{"compound": "CH3CH2CH* on Al/Cu-terminated θ-CuAl2(101)", "method": "optB88-vdW//rev-vdW-DF2", "remark": "the same calculation in rev-vdW-DF2 missed its lab check", "formation energy (against CH4(g) and H2(g)) [eV]": 2.24}
{"compound": "H-terminated Si(110) (apart from the reaction site)", "system": "band of the symmetric Ge-H stretch of GeH3 bonded to Ge (one mode per cell) at the reacting site after the step GeH4(g) → GeH3* + H* (at two bonded surface atoms (bare Ge and bare Ge)), cell area 1.3 nm²", "method": "GGA-PBEsol", "remark": "the product may have lower forms", "mean length of the stretching bonds [Å]": 1.539}
{"compound": "N2(ads) → 2 N(ads) on mixed-terminated (Si/Ti) Ti5Si3(0001)", "method": "optB88-vdW//rev-vdW-DF2", "remark": "the same calculation in rev-vdW-DF2 missed its lab check; the program warned about an electronic state", "activation barrier from the adsorbed reactant [eV]": 0.65, "energy of the transition state relative to the gas-phase reactant [eV]": -1.73}
{"compound": "SiH3Cl* → SiH2Cl* + H* on tetragonal WSi2(112), Si-terminated, 4.8 CH3 nm⁻² precoverage", "system": "surface cell area 1.24 nm²", "method": "optB88-vdW//rev-vdW-DF2", "remark": "the same calculation in rev-vdW-DF2 missed its lab check on clean surfaces' barriers; the surface itself rearranges; the layer rearranges into a higher form than its reference, and a lower one may exist", "activation barrier from the adsorbed reactant [eV]": 1.35, "reverse activation barrier from the separately adsorbed products [eV]": 1.53, "energy of the transition state relative to the gas-phase reactant [eV]": 1.03}
{"compound": "regular O atom near the interface of Al2O3 on cation-terminated In0.5Ga0.5As(001)", "system": "1.2 Å into the amorphous Al2O3 from interface 1, the upper cation-terminated (001) face of In0.5Ga0.5As against Al2O3, total charge +1, reaction: H in a bond of the channel → H on the interface's O", "method": "r2SCAN + transition-state theory with a kT/h prefactor", "remark": "one path at one site in one model; the bonds that change differ from those named; not checked against measurements", "log10 of the zero-point-corrected forward rate per second (at 125 °C)": -1.0, "log10 of the zero-point-corrected forward rate per second (at 400 °C)": 4.9, "log10 of the zero-point-corrected reverse rate per second (at 125 °C)": -4.4, "log10 of the zero-point-corrected reverse rate per second (at 400 °C)": 2.9}
{"compound": "amorphous indium zinc oxide with an atomic In:Zn ratio of 1:5", "system": "O atom (bonded to 4 Zn; 2.93 Å from the defect) at an O vacancy holding two H (charge +2; as one H on metal and a hydroxyl; the missing O was bonded to 4 Zn; nearest metals Zn at 1.7 Å, Zn at 2.0 Å, Zn at 2.2 Å, Zn at 2.6 Å and In at 3.1 Å)", "method": "LAK on r2SCAN geometries", "remark": "such values missed their lab check; a learned potential made the glass; includes a lasting rearrangement of the glass; the sign means little, as η is near 1", "quadrupole coupling C_Q of ¹⁷O [MHz]": 1.99}
{"compound": "SiH3-SiH3 as a silicon cluster model, Si-Si bond oxidized by H2O2(aq)", "system": "microsolvated by 6 additional H2O, c(etchant) = 1 mol/L, oxidation in multiple steps", "method": "r2SCAN-D4/SMD//B3LYP-D4", "remark": "this method missed its lab check", "Gibbs energy barrier at 25 °C (largest rise from the reactants or any minimum reached first) [kJ/mol]": 86.7, "log10 of the Eyring rate per bond in s⁻¹ (25 °C, 1 mol/L of etchant)": -2.4}
{"compound": "hydroxylated anatase TiO2(001), OH_t density = 4.7 nm⁻² (t = terminal)", "system": "reaction O-H* + Ti(OtBu)4 → O-Ti(OtBu)3* + tBuOH (first ligand exchange), 1.28 nm² surface cell", "method": "HSE06-D3(BJ)//r2SCAN+rVV10", "remark": "not checked against measurements", "reaction energy (from the separated reactants to the separated products) [eV]": -1.35}